Computed values

Si(001)-2×1 with adsorbed H on all spectator sites, band of the Si-Cl stretch of Cl bonded to Si (mixed with the motion of the slab's own bonds; one mode per cell) at the reacting site before the step Cl* + H* → HCl(g) (with both atoms from the first of two neighbouring top atoms that aren't dimerised (SiH-Cl and SiH-H); each site atom also has an outer H), 2.4 nm² cell
functional: rev-vdW-DF2
bond length averaged over the stretching bonds: 2.090 Å

α-cristobalite SiO2(101) with 4.9 single silanols per nm², band of the Hf-O stretch of OH bonded to Hf (the higher in wavenumber of 2 such; one mode per cell) at the reacting site after the step Hf-O-H* + SiCl4 → Hf-O-SiCl3* + HCl (earlier: HfCl4 binds at O-H and loses Cl as HCl, then H2O replaces the grafted group's Cl with OH, releasing HCl (three times)), 1.6 nm² cell
functional: r²SCAN+rVV10
remark: the product may have lower forms
bond length averaged over the stretching bonds: 1.971 Å
Cartesian interatomic force constant along the bond: 19.0 eV/Å²
relative weight of the specified vibration in the band: 53 %

NH2/NH-terminated β-Si3N4(0001) (6.0 NH2 nm⁻², 6.0 NH nm⁻²), band of the less bonded N-H stretch of hydrogen-bonded NH2 bonded to Si (one mode per cell) at the reacting site after the step N-H* + Hf(NMe2)4 → N-Hf(NMe2)3* + HNMe2, 1.5 nm² cell
functional: rev-vdW-DF2
remark: the product may have lower forms
bond length averaged over the stretching bonds: 1.019 Å